Simulation summary

Crystal	Symmetry	measured	Functional	Result
ErCrO3	Pnma	-	r2SCAN+U shifted to the HSE06 gap	refractive index along the a axis at 589 nm 2.15; RI at 589 nm (along b) 2.11; c-axis refractive index at 589 nm 2.13
RbZn4SbO7	P63mc	-	r2SCAN shifted to the HSE06 gap	refractive index at 589 nm (E ⊥ c) 1.98; c-axis refractive index at 589 nm 1.99
RbLiCdS₂	I4̄m2, #119	-	r2SCAN+rVV10 shifted to the HSE06 gap	refractive index at 589 nm (E ⊥ c) 2.17; c-axis refractive index at 589 nm 2.14
RbP₁₅	P1̄, #2	-	r2SCAN+rVV10 shifted to the HSE06 gap	n (λ = 589 nm, E at 48° to a) 2.83; RI at 589 nm (34° from the c axis) 3.01; real part of the refractive index at 589 nm with the electric field 45° off the b axis 3.44
AgTiO(AsO₄)	C2/c, #15	-	r2SCAN shifted to the HSE06 gap	refractive index along a* (λ = 589 nm) 2.06; RI at 589 nm (along b) 2.10; c-axis refractive index at 589 nm 2.38
Ag2GeTeO6	R3	-	r2SCAN shifted to the HSE06 gap	refractive index at 589 nm (E ⊥ c) 2.09; c-axis refractive index at 589 nm 2.10
C₉H₁₀BrNO₄S	P1̄, #2	-	r2SCAN+rVV10 shifted to the HSE06 gap	RI at 589 nm (45° from the c axis) 1.60; real part of the refractive index at 589 nm with the electric field 40° off the b axis 1.80; RI at 589 nm (48° from the c axis) 1.88
NpI₂Cl₃	Imm2, #44	-	r2SCAN+rVV10 shifted to the HSE06 gap	refractive index along the a axis at 589 nm 1.76; RI at 589 nm (along b) 3.01; c-axis refractive index at 589 nm 2.53
Li₂MnGeO₄	Pmn2₁, #31	-	r2SCAN+U shifted to the HSE06 gap	refractive index along the a axis at 589 nm 1.77; RI at 589 nm (along b) 1.76; c-axis refractive index at 589 nm 1.77
CaAu2O4	I41/a	-	r2SCAN shifted to the HSE06 gap	refractive index at 589 nm (E ⊥ c) 2.42; c-axis refractive index at 589 nm 2.63
paraelectric tin thiohypodiphosphate	-	Sn2P2S6 (Pc): refractive index = 2.8 (single crystal, at 1313 nm)	r2SCAN shifted to the HSE06 gap	RI at 589 nm (along b) 2.86; RI at 589 nm (17° from the c axis) 2.95; n (λ = 589 nm, E at 17° to a) 3.04
AgSeCl₅	C2/c, #15	-	r2SCAN+rVV10 shifted to the HSE06 gap	RI at 589 nm (along b) 2.14; n (λ = 589 nm, E at 22° to a) 2.22; RI at 589 nm (49° from the c axis) 2.79